Computed values

BeHg3S4 (I-42m, #121) / MACE-MPA-0 (machine-learned potential) / mean atomic volume 23.0 Å³/atom
ScBiS3 (R3c, #161) / HSE / computed lowest direct bandgap 2.486 eV
Au3Si (Pm-3m) / vdW-DF-cx / mean atomic volume 16.8 Å³/atom
Ru2CuAl3 (P4/mmm, #123) / HSE (remark: doubtful: it includes the strain energy of another functional's geometry) / enthalpy of formation -0.74 eV atom⁻¹
BaSb2O6 (C2/m, #12) / HISS / shear modulus (VRH average) 48.39 GPa / Hill-averaged Young's modulus 123.9 GPa / highest zone-center phonon frequency of the computed cell 829.9 cm-1 / ν (Hill average) 0.280 / polycrystalline longitudinal elastic wave velocity v_l 5.332 km/s / polycrystalline shear wave velocity 2.946 km/s
ordered Hg0.5Zn0.5Se0.5S0.5 (Cc, #9), +1.2% uniaxial strain along [010] / HSE / maximum distance from Hg to its first-shell neighbors 2.659 Å / mean lateral strain ε_lat -0.391 %
TaCo2Sb2 (P-3m1) / r²SCAN / density ρ 8.523 g/cm³ / average nearest-neighbor distance ⟨d_NN⟩ 2.539 Å / unit-cell edge length a 4.125 Å / c-axis lattice parameter 7.169 Å / ⟨d⟩ from the Sb site to its 4 NNs 2.654 Å
Li3H2F (P-3m1) / GGA-PBEsol / static dielectric constant κ 11.3
TaN2F4 (P-1) / vdW-DF2 (remark: doubtful: the cell's symmetry or starting geometry may have kept it from a lower structure) / mean atomic volume 17.3 Å³/atom
SnSe (P63mc), on the lattice of GeSe / DFT-LDA / lowest zone-centre optic mode frequency (negative when imaginary) 38.53 cm-1
ZrTi2S3Se3 (P3m1) / r2SCAN+SOC / electronic density of states near the Fermi level (within about 0.2 eV) 0.138 states/eV per atom
Li2BaCaSb2 (P-3m1) / MS1 / enthalpy of formation -1.00 eV atom⁻¹
SrCaAuSb (F-43m, #216), -0.75% uniaxial strain along [100] / GGA-PBEsol / lowest zone-centre optic mode frequency (negative when imaginary) 43.02 cm-1
ordered Cd0.5Zn0.5Te (Pmc21, #26), +4.5% shear strain between [100] and [001] / Stillinger-Weber (force field) / E(ε) − E(0) 3.551 meV atom⁻¹ / shear stress σ_s 0.828 GPa
YTlSnI6 (P312, #149) / MS-PBEl / mean atomic volume 49.2 Å³/atom
ordered Cd0.25Zn0.75S0.5Se0.5 (R3m, #160), on the lattice of MgZn3S2Se2 / GGA-PBEsol (remark: without LO-TO splitting) / maximum zone-center phonon frequency (no LO-TO splitting) 329 cm-1